Computed values

Calculations on a Ga atom (bonded to 4 O; 3.46 Å from the defect) at an O vacancy holding one H (charge +1; as H on metal; the missing O was bonded to 2 In and 1 Zn; nearest metals Zn at 2.1 Å, In at 2.1 Å, In at 2.1 Å, Ga at 3.0 Å and Zn at 3.5 Å) in non-crystalline InGaZnO4 formed by cooling at 3 kelvin per picosecond with r²SCAN (remark: such values missed their lab check; a learned potential made the glass) yield a quadrupole coupling C_Q of ⁷¹Ga of 17.4 MHz and a field-gradient asymmetry η of 0.15.
With r2SCAN on r2SCAN+rVV10 geometries, we obtain for the reaction Si-O + H2 → Si-H + H-O of one molecule with one Si-O bond in SiO2 (amorphous) (for one representative 1.63 Å Si–O bond, attacked Si coordinated by 4 O, leaving O by 2 Si, Si–O–Si angle 142°) (remark: not checked against measurements; a learned potential made the glass) an energy of the molecule beside the bond before it reacts (relative to the free gas and the empty glass) of -0.04 eV.